DFT results

formula & symmetry & case & method & lowest zone-centre optic mode frequency (negative when imaginary) [1/cm] \\
\hline
rutile (titanium dioxide) & - & +1.8% shear strain between [110] and [001] & PET-OMAD-S+D3(BJ) (machine-learned potential) & 58.22 \\
Ca2OI2 & Cmmm, #65 & - & MACE-MPA-0+D3(BJ) (machine-learned potential) & -50.18 \\
lonsdaleite germanium & - & +1.2% biaxial strain in the (0001) plane & PBE & 52.76 \\
HfSiCSn & P3m1, #156 & - & PET-OMat-S (machine-learned potential) & 60.68 \\
ScHf3Al12 & P4mm, #99 & - & SevenNet-l3i5 (machine-learned potential) & 38.64 \\
Sn4C3Ge & P-43m, #215 & - & LDA & 104.0 \\
K2BiSbTe4 & C2/m, #12 & - & PBEsol & 44.80 \\
BaPbZrNbO6 & F-43m, #216 & - & SevenNet-l3i5 (machine-learned potential) & -49.36 \\
zinc silicon nitride & P3m1, #156 & +2% biaxial strain in the (11-20) plane & PBE & 163.8 \\
PdAuSn4Sb4 & C222 & - & MACE-MPA-0 (machine-learned potential) & 19.51 \\
ordered Hg0.25Cd0.75S & Pm, #6 & at 4.5 GPa & PBEsol & 16.95 \\
Sc5In2N7 & I4/mmm & - & PET-OMat-S (machine-learned potential) & 84.39 \\